ThO2, O migration by the vacancy mechanism, fluorite-type, charge +2; HSE06 (remark: not checked against measurements); E_mig for a single NN jump of 2.80 Å: 0.61 eV
zinc-blende InP, interstitial Au diffusion, singly positive; RPA+ on r²SCAN's orbitals; barrier to long-range migration in 3D: 0.56 eV
MgCo6Ge6 (magnesium cobalt germanide) (P6/mmm), migration of the Co vacancy, path: the easiest; r²SCAN on a learned potential's paths; migration energy barrier: 1.45 eV
α-quartz GeO2, interstitial Fe diffusion, triply positive, unpaired electrons: 5; r2SCAN; migration barrier along [0 0 1]: 0.35 eV; upper limit of the migration energy for three-dimensional diffusion: 1.24 eV
monoclinic ZrO2, interstitial K diffusion, singly positive; RPA+ on r²SCAN's orbitals (remark: this method missed its lab check); migration barrier along [0 1 0]: 2.15 eV
ordered zinc-blende InGaAs2, interstitial Au diffusion, singly positive; r2SCAN; migration energy for two-dimensional diffusion in the (0 0 1) plane: 0.48 eV; upper limit of the migration energy for three-dimensional diffusion: 0.52 eV
anatase TiO2, interstitial Au diffusion, triply positive; r2SCAN; E_mig for 3D diffusion: 1.78 eV
CaF2 (Fm-3m), Pt migration by the interstitial mechanism, fluorite-type, charge +2; HSE06; E_mig for 3D diffusion: 2.03 eV
Ti2Ta2C3 (titanium tantalum carbide) (C2/m), interstitial C diffusion, path: the easiest; r²SCAN on a learned potential's paths; migration energy barrier: 3.84 eV
WSe2 (P63/mmc), S migration by the vacancy mechanism, bulk 2H, on Se's site, paired with a vacancy of Se, charge 0; HSE06; migration energy for two-dimensional diffusion in the (0 0 1) plane: 3.38 eV; highest transition-state energy among solute hops: 3.38 eV
bixbyite Y2O3, diffusion of the Ca_Y-V_Y complex, net charge -4; r2SCAN (remark: The guest and the vacancy have formal charges of one sign, so they may repel, and be kept together only by the definition); E_mig for 3D diffusion: 2.58 eV; highest transition-state energy among solute hops: 2.26 eV
zinc-blende ZnTe, diffusion of the Li_Zn-V_Zn complex, triply negative; HSE06 (remark: The guest and the vacancy have formal charges of one sign, so they may repel, and be kept together only by the definition); E_mig for 3D diffusion: 1.20 eV; highest transition-state energy among solute hops: 0.45 eV
orthorhombic Si2N2O, interstitial Cl diffusion, singly positive; r2SCAN (remark: this method missed its lab check); migration barrier along [0 0 1]: 0.76 eV
wurtzite BeO, interstitial H diffusion, singly negative; CCSD(T) embedded in RPA+ (remark: this method missed its lab check); barrier height for (0 0 1) in-plane migration: 1.42 eV
Mo (Im-3m), C migration by the interstitial mechanism, bcc; r2SCAN; E_mig for 3D diffusion: 1.31 eV
zinc-blende GaAs, interstitial He diffusion, net charge 0; HSE06; E_mig for 3D diffusion: 0.66 eV